{"compound": "Ag₅PdCa₆", "space_group": "Cmmm", "method": "r2SCAN", "unscreened plasma energy of free electrons [eV]": 5.86, "least unscreened plasma energy over polarisations [eV]": 5.81, "lowest plasmon [eV]": 10.29, "plasmonic quality −ε1/ε2 at 633 nm": 1.5, "sunlight absorbed by an opaque piece [%]": 29, "daylight through a 10 nm film [%]": 52}
{"compound": "Ga₃AuMg", "space_group": "P2₁/m", "method": "r2SCAN", "unscreened plasma energy of free electrons [eV]": 5.65, "least unscreened plasma energy over polarisations [eV]": 4.46, "lowest plasmon [eV]": 13.66, "plasmonic quality −ε1/ε2 at 633 nm": 0.57, "sunlight absorbed by an opaque piece [%]": 26, "daylight through a 10 nm film [%]": 10}